First-principles data

Crystal & Symmetry & System & Functional & Remark & Result \\
\hline
KZn4P3 & Cmcm & - & HSE & - & theoretical smallest direct gap 1.23 eV \\
Sr$_{2}$Pb$_{5}$Cu$_{2}$S$_{8}$ & P$\bar{1}$ & - & r²SCAN & - & magnetic moment per atom 0.00 μ_B/atom \\
MnTi$_{3}$O$_{8}$ & P$\bar{4}$m2 & - & r²SCAN & - & formation energy from the elements -2.96 eV/atom \\
SnOF$_{2}$ & Pnma & - & a fit to the RPA's screening (on r2SCAN's bands) & - & range-separation parameter μ 1.39 Å⁻¹ \\
LiBa2HgPSF2 & P2221 & - & r²SCAN & - & atomic volume 21.7 A^3/atom \\
CaMg2Zr3N6 & R3m & - & r²SCAN & - & formation energy from the elements -1.57 eV/atom \\
Sc$_{5}$Hf$_{6}$N$_{12}$ & Cmcm & - & r²SCAN & - & atomic volume 11.7 A^3/atom \\
Sr$_{2}$MgO$_{2}$Br$_{2}$ & I4/mmm & - & a learned potential, on a structure that the potential relaxed and DFT didn't & - & V$_{MLIP}$ (MLIP-relaxed geometry, not DFT-relaxed) 19.35 A^3/atom; MLIP formation energy (MLIP-relaxed structure, no DFT relaxation) -2.811 eV/atom; machine-learned force field energy above the hull of competing phases (MLFF-optimised geometry, not optimised by DFT) 45 meV per atom \\
Tl$_{4}$Au$_{3}$Te$_{4}$ & C2/m & (40$\bar{1}$) surface plane & r2SCAN+rVV10 & perhaps lowered by a distortion & surface energy per unit area 0.35 J/m2 \\
KGaTe$_{2}$ & I4/mcm & - & r2SCAN+rVV10 & - & formation energy from the elements -0.84 eV/atom \\
Ta$_{3}$Ni$_{4}$Pt$_{2}$ & Immm & - & r²SCAN & - & density 15.34 g/cc; E$_{compound}$ − E$_{competing}$ phases 14 meV per atom; cohesive energy per atom 6.47 eV/atom; DOS at E$_{F}$ 0.38 per eV per atom \\
ordered Cd$_{0.5}$Zn$_{0.5}$F$_{2}$ & I4$_{1}$/a & (103) surface plane & r²SCAN & - & surface energy per unit area 0.60 J/m2 \\
Mg8Cd7Sn16GeP32 & P-4 & - & HSEsol & - & atomic volume 24.7 A^3/atom \\
Ce$_{4}$NiSb$_{4}$ & I$\bar{4}$2m & - & r²SCAN & - & formation energy from the elements -1.24 eV/atom \\
K$_{2}$Zn$_{2}$Al$_{7}$P$_{9}$ & Imm2 & - & r2SCAN+rVV10, for its lowest face & - & specific surface energy 0.30 J/m2; ionization potential of the surface 1.85 eV \\
TlInS$_{2}$-II & - & - & r2SCAN+rVV10 & - & modulus of rigidity 27 GPa; Young modulus 70 GPa \\